Simulation summary

transition-state theory on ωB97M-V//r2SCAN+rVV10 run on β-Si3N4(0001) with 6.0 OH and 6.0 NH per nm², carrying the product of O-H* + Mo(PhEt)2 → O-Mo(PhEt)(PhEt·H)*, reaction Mo(PhEt)(PhEt·H)* + H2 → Mo(PhEt·H)(H2)* + PhEt (with the co-reactant's H-H bond parted), 1.50 nm² cell, gas at 10 Pa (remark: not checked against measurements; a lower path may exist; from a constrained structure, not a true saddle; the adsorbed product is no minimum; the products lie above the transition state; the reference surface relaxed to a lower form; the slab has a lower form; the surface rearranged as it relaxed; with estimated vibrations) finished: log10 of the net rate per site in s⁻¹, ignoring competing reactions (150 °C) = -9.6, log10 of the net rate per site in s⁻¹, ignoring competing reactions (250 °C) = -7.2, log10 of the net rate per site in s⁻¹, ignoring competing reactions (350 °C) = -5.5, log10 of the net rate per site in s⁻¹, ignoring competing reactions (450 °C) = -4.3
transition-state theory on optB88-vdW//r2SCAN+rVV10 run on pristine Ru(0001), reaction Ru(tmm)(CO)3 → Ru(tmm)(CO)2* + CO* (Ru(tmm)(CO)3 = tricarbonyl(trimethylenemethane)ruthenium) at a full inhibitor layer of benzoic acid (bound by PhCOOH → C7H5O2* + ½ H2; 1.9 per nm²), 1.57 nm² cell, gas at 10 Pa (remark: not checked against measurements; from a constrained structure, not a true saddle; the inhibitors move aside, over an unknown barrier; the top is only an upper limit; the top may be a constrained point on the way into the layer; with estimated vibrations) finished: log10 of the net rate per site in s⁻¹, ignoring competing reactions (150 °C) = -15.9, log10 of the net rate per site in s⁻¹, ignoring competing reactions (250 °C) = -13.0, log10 of the net rate per site in s⁻¹, ignoring competing reactions (350 °C) = -11.1
transition-state theory on optB88-vdW//r2SCAN+rVV10 run on Ge(100)-(2×1):H with one H per dimer atom, reaction Ge-H* + HfCl4 → Ge-HfCl3* + HCl, 1.28 nm² cell, gas at 10 Pa (remark: r2SCAN+rVV10 missed its lab check on sticking probabilities; with estimated vibrations) finished: log10 of the net rate per site in s⁻¹, ignoring competing reactions (150 °C) = -9.8, log10 of the net rate per site in s⁻¹, ignoring competing reactions (250 °C) = -7.8, log10 of the net rate per site in s⁻¹, ignoring competing reactions (350 °C) = -6.4, log10 of the net rate per site in s⁻¹, ignoring competing reactions (450 °C) = -5.4
transition-state theory on rev-vdW-DF2//r2SCAN+rVV10 run on a-SiO2 with a surface OH coverage of 4.1 per nm², reaction O-[C3H9Si]* + TiI4 → O-TiI3* + [C3H9Si]I at a full inhibitor layer of (dimethylamino)trimethylsilane (bound by SiMe3(NMe2) + H* → SiC3H9* + C2H7N; 2.8 per nm²), 1.45 nm² cell, gas at 10 Pa (remark: not checked against measurements; one patch of a glass that a learned potential made; the slab has a lower form; with estimated vibrations) finished: log10 of the net rate per site in s⁻¹, ignoring competing reactions (250 °C) = -22.4, log10 of the net rate per site in s⁻¹, ignoring competing reactions (400 °C) = -17.9, log10 of the net rate per site in s⁻¹, ignoring competing reactions (550 °C) = -14.9
transition-state theory on optB88-vdW//r2SCAN+rVV10 run on a-HfO2 with a surface OH coverage of 6.7 per nm², reaction [C4H9S]* + ZnEt2 → Et* + [C4H9S]ZnEt (ZnEt2 = diethylzinc) at a full inhibitor layer of butanethiol (bound by BuSH + OH* → C4H9S* + H2O; 3.3 per nm²), 1.19 nm² cell, gas at 10 Pa (remark: not checked against measurements; from a constrained structure, not a true saddle; in the adsorbed product the ligand only bridges to the surface; one patch of a glass that a learned potential made; the constraint may raise the top; with estimated vibrations) finished: log10 of the net rate per site in s⁻¹, ignoring competing reactions (150 °C) = -7.2, log10 of the net rate per site in s⁻¹, ignoring competing reactions (250 °C) = -4.9, log10 of the net rate per site in s⁻¹, ignoring competing reactions (350 °C) = -3.4
transition-state theory on optB88-vdW//r2SCAN+rVV10 run on bare Cu(100), reaction [C4H9S]* + HfCl4 → Cl* + [C4H9S]HfCl3 at a full inhibitor layer of butanethiol (bound by BuSH → C4H9S* + ½ H2; 5.9 per nm²), less one molecule per cell,, 1.01 nm² cell, gas at 10 Pa (remark: not checked against measurements; from a constrained structure, not a true saddle; the reference layer relaxed to a lower form; the top may be a constrained point on the way into the layer; with estimated vibrations) finished: log10 of the net rate per site in s⁻¹, ignoring competing reactions (150 °C) = -3.7, log10 of the net rate per site in s⁻¹, ignoring competing reactions (250 °C) = -2.9, log10 of the net rate per site in s⁻¹, ignoring competing reactions (350 °C) = -2.3
transition-state theory on rev-vdW-DF2//r2SCAN+rVV10 run on OH-terminated wz-CoO(0001), 5.7 bridge-bonded OH per nm², a model for cobalt's native oxide, reaction O-[C6H11]* + Hf(NMe2)4 → O-Hf(NMe2)3* + [C6H11]NMe2* (Hf(NMe2)4 = tetrakis(dimethylamido)hafnium) at a full inhibitor layer of 3-hexyne (bound by hexyne + H* → C6H11*; 2.8 per nm²), less one molecule per cell,, 1.40 nm² cell, gas at 10 Pa (remark: not checked against measurements; an unconfirmed saddle; the product can fall back, so it assumes a further step that takes 1 s; this method nearly closes the oxide's gap; with estimated vibrations) finished: log10 of the net rate per site in s⁻¹, ignoring competing reactions (150 °C) = -18.1, log10 of the net rate per site in s⁻¹, ignoring competing reactions (250 °C) = -17.7, log10 of the net rate per site in s⁻¹, ignoring competing reactions (350 °C) = -18.3
transition-state theory on rev-vdW-DF2//r2SCAN+rVV10 run on pristine TiN(100), reaction [C7H5O2]* + Ru(tmm)(CO)3 → [C7H5O2]Ru(tmm)(CO)2* + CO (Ru(tmm)(CO)3 = tricarbonyl(trimethylenemethane)ruthenium) at a full inhibitor layer of benzoic acid (bound by PhCOOH → C7H5O2* + ½ H2; 5.6 per nm²), less one molecule per cell,, 1.78 nm² cell, gas at 10 Pa (remark: not checked against measurements; from a constrained structure, not a true saddle; the final products' energy is unknown; with estimated vibrations) finished: log10 of the net rate per site in s⁻¹, ignoring competing reactions (150 °C) = -87.1, log10 of the net rate per site in s⁻¹, ignoring competing reactions (250 °C) = -70.9, log10 of the net rate per site in s⁻¹, ignoring competing reactions (350 °C) = -59.9
transition-state theory on r2SCAN+rVV10 run on amorphous MoO3 with 4.1 OH per nm² (a model of molybdenum's native oxide), carrying the product of Ru(dmbd)(CO)3 → Ru(dmbd)(CO)2* + CO, reaction Ru(dmbd)(CO)2* + H2 → Ru(dmbd)(CO)(H2)* + CO, 1.46 nm² cell, gas at 10 Pa (remark: not checked against measurements; from a constrained structure, not a true saddle; its electronic state is in doubt; one patch of a glass that a learned potential made; the precursor's own reaction is doubtful; with estimated vibrations) finished: log10 of the net rate per site in s⁻¹, ignoring competing reactions (150 °C) = -11.5, log10 of the net rate per site in s⁻¹, ignoring competing reactions (250 °C) = -8.5, log10 of the net rate per site in s⁻¹, ignoring competing reactions (350 °C) = -6.5, log10 of the net rate per site in s⁻¹, ignoring competing reactions (450 °C) = -5.1
transition-state theory on rev-vdW-DF2//r2SCAN+rVV10 run on m-ZrO2(-111) hydroxylated with 4.5 bridging OH nm⁻², reaction Mo(cht)(CO)3 → Mo(cht)(CO)2* + CO (Mo(cht)(CO)3 = tricarbonyl(cycloheptatriene)molybdenum), 1.33 nm² cell, gas at 10 Pa (remark: this method missed its lab check on sticking probabilities; a lower, reacted state exists; includes a rearrangement of the surface; the saddle may be that of another motion; with estimated vibrations) finished: log10 of the net rate per site in s⁻¹, ignoring competing reactions (150 °C) = -15.6, log10 of the net rate per site in s⁻¹, ignoring competing reactions (250 °C) = -13.0, log10 of the net rate per site in s⁻¹, ignoring competing reactions (350 °C) = -11.2, log10 of the net rate per site in s⁻¹, ignoring competing reactions (450 °C) = -9.9
transition-state theory on optB88-vdW//r2SCAN+rVV10 run on bare C54-TiSi2(001), reaction C4H7O* + H2O → butanal + OH* at a full inhibitor layer of butanal (bound by butanal → C4H7O* + H*; 3.8 per nm²), 1.57 nm² cell, gas at 10 Pa (remark: r2SCAN+rVV10 missed its lab check on layers' densities and losses; the loss may only thin the layer; the saddle covers only part of the step; the slab has a lower form) finished: log10 of the net rate per site in s⁻¹, ignoring competing reactions (150 °C) = -3.9, log10 of the net rate per site in s⁻¹, ignoring competing reactions (250 °C) = 0.3, log10 of the net rate per site in s⁻¹, ignoring competing reactions (350 °C) = 3.0, log10 of the net rate per site in s⁻¹, ignoring competing reactions (450 °C) = 3.9
transition-state theory on HSE06-D3(BJ)//r2SCAN+rVV10 run on amorphous Ta2O5 with 4.7 OH per nm², reaction O-H* + Ru(cymene)(chd) → O-Ru(chd)(cymene·H)* (Ru(cymene)(chd) = (1,3-cyclohexadiene)(p-cymene)ruthenium), 1.27 nm² cell, gas at 10 Pa (remark: r2SCAN+rVV10 missed its lab check on sticking probabilities; a lower path may exist; one patch of a glass that a learned potential made; the product can fall back, so it assumes a further step that takes 1 s; the slab has a lower form; with estimated vibrations) finished: log10 of the net rate per site in s⁻¹, ignoring competing reactions (150 °C) = -16.3, log10 of the net rate per site in s⁻¹, ignoring competing reactions (250 °C) = -13.7, log10 of the net rate per site in s⁻¹, ignoring competing reactions (350 °C) = -13.8, log10 of the net rate per site in s⁻¹, ignoring competing reactions (450 °C) = -14.2
transition-state theory on optB88-vdW//r2SCAN+rVV10 run on adsorbate-free (010) face of NiSi (Miller indices referred to the Pnma cell with b shortest), reaction MoO2Cl2 → MoO2Cl* + Cl*, 1.13 nm² cell, gas at 10 Pa (remark: r2SCAN+rVV10 missed its lab check on sticking probabilities; a higher saddle may lie on the way; a structure isn't fully relaxed; includes a rearrangement of the surface; its electronic state is in doubt; the adsorbed molecule has a nearly broken bond; the path was followed in a higher electronic state; the product can fall back, so it assumes a further step that takes 1 s; the saddle may be that of another motion; the slab has a lower form) finished: log10 of the net rate per site in s⁻¹, ignoring competing reactions (150 °C) = -1.3, log10 of the net rate per site in s⁻¹, ignoring competing reactions (250 °C) = 1.3, log10 of the net rate per site in s⁻¹, ignoring competing reactions (350 °C) = 1.9, log10 of the net rate per site in s⁻¹, ignoring competing reactions (450 °C) = 1.7
transition-state theory on rev-vdW-DF2//r2SCAN+rVV10 run on Mo(110)-(2×1)-O (0.5 ML, threefold hollow sites), reaction Ru(tmm)(CO)3 → RuC6H6O2* + CO* (Ru(tmm)(CO)3 = tricarbonyl(trimethylenemethane)ruthenium) at a full inhibitor layer of aniline (bound by aniline → C6H6N* + ½ H2; 3.9 per nm²), 1.82 nm² cell, gas at 10 Pa (remark: not checked against measurements; a higher saddle may lie on the way; from a constrained structure, not a true saddle; the inhibitors move aside, over an unknown barrier; the product can fall back, so it assumes a further step that takes 1 s; with estimated vibrations) finished: log10 of the net rate per site in s⁻¹, ignoring competing reactions (150 °C) = -36.3, log10 of the net rate per site in s⁻¹, ignoring competing reactions (250 °C) = -32.2, log10 of the net rate per site in s⁻¹, ignoring competing reactions (350 °C) = -29.5
transition-state theory on HSE06-D3(BJ)//r2SCAN+rVV10 run on Cu2O(100) with 5.6 bridging OH per nm² (a model of copper's native oxide), carrying the product of O-H* + Mo(NtBu)2(NMe2)2 → O-Mo(NtBu)2(NMe2)* + HNMe2, reaction Mo(NtBu)2(NMe2)* + H2 → MoH(NtBu)2* + HNMe2, 1.43 nm² cell, gas at 10 Pa (remark: not checked against measurements; a higher saddle may lie on the way; an approximate top, which may be no true saddle) finished: log10 of the net rate per site in s⁻¹, ignoring competing reactions (150 °C) = -8.1, log10 of the net rate per site in s⁻¹, ignoring competing reactions (250 °C) = -6.1, log10 of the net rate per site in s⁻¹, ignoring competing reactions (350 °C) = -4.8, log10 of the net rate per site in s⁻¹, ignoring competing reactions (450 °C) = -3.8
transition-state theory on r2SCAN+rVV10 run on pristine W(110), reaction Hf(NMe2)4 → C8H23HfN4* + H* (by C-H scission; Hf(NMe2)4 = tetrakis(dimethylamido)hafnium) at a full inhibitor layer of acetone (bound by acetone → C3H5O* + ½ H2; 4.7 per nm²), 1.48 nm² cell, gas at 10 Pa (remark: not checked against measurements; a product has no bond to the surface, and might desorb; an unconfirmed saddle; assumes that the H is carried off; with estimated vibrations) finished: log10 of the net rate per site in s⁻¹, ignoring competing reactions (150 °C) = -18.7, log10 of the net rate per site in s⁻¹, ignoring competing reactions (250 °C) = -16.4, log10 of the net rate per site in s⁻¹, ignoring competing reactions (350 °C) = -14.9
transition-state theory on optB88-vdW//r2SCAN+rVV10 run on Si(100)-(2×1) surface with one NH2 and one H per dimer and all NH2 groups aligned on one side of the row, reaction [C4H9S]* + MoCl5 → Cl* + [C4H9S]MoCl4 at a full inhibitor layer of butanethiol (bound by BuSH + NH2* → C4H9S* + NH3; 3.4 per nm²), less one molecule per cell,, 1.18 nm² cell, gas at 10 Pa (remark: not checked against measurements; an unconfirmed saddle; with estimated vibrations) finished: log10 of the net rate per site in s⁻¹, ignoring competing reactions (250 °C) = 2.0, log10 of the net rate per site in s⁻¹, ignoring competing reactions (400 °C) = 1.4, log10 of the net rate per site in s⁻¹, ignoring competing reactions (550 °C) = 1.0
transition-state theory on HSE06-D3(BJ)//r2SCAN+rVV10 run on Si0.5Ge0.5(100)-(2×1), with one H on each dimer atom, reaction Ge-H* + GeCl4 → Ge-Cl* + GeHCl3, 1.22 nm² cell, gas at 10 Pa (remark: r2SCAN+rVV10 missed its lab check on sticking probabilities; a lower path may exist; one random arrangement of the alloy) finished: log10 of the net rate per site in s⁻¹, ignoring competing reactions (150 °C) = -8.3, log10 of the net rate per site in s⁻¹, ignoring competing reactions (250 °C) = -6.6, log10 of the net rate per site in s⁻¹, ignoring competing reactions (350 °C) = -5.5, log10 of the net rate per site in s⁻¹, ignoring competing reactions (450 °C) = -4.6
transition-state theory on rev-vdW-DF2//r2SCAN+rVV10 run on bare cubic-phase TaN(100) with a distortion, reaction HfCl4 → HfCl4* (between the inhibitors) at a full inhibitor layer of 3-hexyne (bound by hexyne → C6H9* + ½ H2; 3.2 per nm²), less one molecule per cell,, 1.54 nm² cell, gas at 10 Pa (remark: not checked against measurements; from a constrained structure, not a true saddle; its electronic state is in doubt; the ideal slab's distortion is peculiar to this cell; the top may be a constrained point on the way into the layer; with estimated vibrations) finished: log10 of the net rate per site in s⁻¹, ignoring competing reactions (150 °C) = 0.7, log10 of the net rate per site in s⁻¹, ignoring competing reactions (250 °C) = 0.5, log10 of the net rate per site in s⁻¹, ignoring competing reactions (350 °C) = 0.3
transition-state theory on optB88-vdW//r2SCAN+rVV10 run on (0001) face of AlN with NH2 on three quarters of the surface aluminum atoms and NH3 on the remainder, after MoOCl4 converts one N-H* site to N-MoOCl3* with loss of HCl, reaction MoOCl3* + H2 → MoHCl3(OH)*, 1.00 nm² cell, gas at 10 Pa (remark: not checked against measurements; the polar slab has an unscreened field; the precursor's own reaction is doubtful; the product can fall back, so it assumes a further step that takes 1 s; with estimated vibrations) finished: log10 of the net rate per site in s⁻¹, ignoring competing reactions (150 °C) = -19.6, log10 of the net rate per site in s⁻¹, ignoring competing reactions (250 °C) = -17.5, log10 of the net rate per site in s⁻¹, ignoring competing reactions (350 °C) = -16.5, log10 of the net rate per site in s⁻¹, ignoring competing reactions (450 °C) = -15.8
transition-state theory on ωB97M-V//r2SCAN+rVV10 run on H-terminated 4H-SiC(0001) (one H per surface Si atom), reaction Si-H* + Hf(OtBu)4 → Si-Hf(OtBu)3* + tBuOH (Hf(OtBu)4 = tetrakis(tert-butoxo)hafnium), 1.56 nm² cell, gas at 10 Pa (remark: r2SCAN+rVV10 missed its lab check on sticking probabilities; from a constrained structure, not a true saddle; on the hexagonally stacked one of this polytype's two terraces; with estimated vibrations) finished: log10 of the net rate per site in s⁻¹, ignoring competing reactions (150 °C) = -23.2, log10 of the net rate per site in s⁻¹, ignoring competing reactions (250 °C) = -20.0, log10 of the net rate per site in s⁻¹, ignoring competing reactions (350 °C) = -17.8, log10 of the net rate per site in s⁻¹, ignoring competing reactions (450 °C) = -16.2
transition-state theory on optB88-vdW//r2SCAN+rVV10 run on pristine NiAl(110), reaction Hf(NEtMe)4 → C12H31HfN4* + H* (by C-H scission; Hf(NEtMe)4 = tetrakis(ethylmethylamido)hafnium), 0.92 nm² cell, gas at 10 Pa (remark: r2SCAN+rVV10 missed its lab check on sticking probabilities; assumes that the H is carried off; crowded by its periodic images; with estimated vibrations) finished: log10 of the net rate per site in s⁻¹, ignoring competing reactions (150 °C) = 3.8, log10 of the net rate per site in s⁻¹, ignoring competing reactions (250 °C) = 4.0, log10 of the net rate per site in s⁻¹, ignoring competing reactions (350 °C) = 4.0, log10 of the net rate per site in s⁻¹, ignoring competing reactions (450 °C) = 3.5
transition-state theory on r2SCAN+rVV10 run on disordered RuO2 layer on Ru(0001), with 3.8 OH per nm² (a model of ruthenium's native oxide), reaction HfCpCl3 → Hf(C5H5)Cl2* + Cl* (HfCpCl3 = trichloro(cyclopentadienyl)hafnium), 1.57 nm² cell, gas at 10 Pa (remark: this method missed its lab check on sticking probabilities; a structure isn't fully relaxed; an unconfirmed saddle; includes a change of the surface's moments; one patch of a glass that a learned potential made; the product can fall back, so it assumes a further step that takes 1 s; with estimated vibrations) finished: log10 of the net rate per site in s⁻¹, ignoring competing reactions (150 °C) = 0.7, log10 of the net rate per site in s⁻¹, ignoring competing reactions (250 °C) = 0.6, log10 of the net rate per site in s⁻¹, ignoring competing reactions (350 °C) = 0.4, log10 of the net rate per site in s⁻¹, ignoring competing reactions (450 °C) = 0.2
transition-state theory on rev-vdW-DF2//r2SCAN+rVV10 run on wurtzite-phase ZnO(0001) hydroxylated to a coverage of 5.6 bridge-bonded OH per nm², reaction O-H* + RuCp2 → O-Ru(C5H5)* + CpH (RuCp2 = bis(cyclopentadienyl)ruthenium), 1.08 nm² cell, gas at 10 Pa (remark: this method missed its lab check on sticking probabilities; the polar slab has an unscreened field) finished: log10 of the net rate per site in s⁻¹, ignoring competing reactions (150 °C) = -14.3, log10 of the net rate per site in s⁻¹, ignoring competing reactions (250 °C) = -11.7, log10 of the net rate per site in s⁻¹, ignoring competing reactions (350 °C) = -9.9, log10 of the net rate per site in s⁻¹, ignoring competing reactions (450 °C) = -8.6
transition-state theory on r2SCAN+rVV10 run on bare Co(0001), reaction Ru(tmm)(CO)3 → Ru(tmm)(CO)3* (between the inhibitors; Ru(tmm)(CO)3 = tricarbonyl(trimethylenemethane)ruthenium) at a full inhibitor layer of trimethoxy(propyl)silane (bound by Si(nPr)(OMe)3 → SiC6H15O3* + ½ H2; 1.4 per nm²), 1.47 nm² cell, gas at 10 Pa (remark: not checked against measurements; from a constrained structure, not a true saddle; the top may be a constrained point on the way into the layer; with estimated vibrations) finished: log10 of the net rate per site in s⁻¹, ignoring competing reactions (150 °C) = 0.5, log10 of the net rate per site in s⁻¹, ignoring competing reactions (250 °C) = 0.2, log10 of the net rate per site in s⁻¹, ignoring competing reactions (350 °C) = 0.1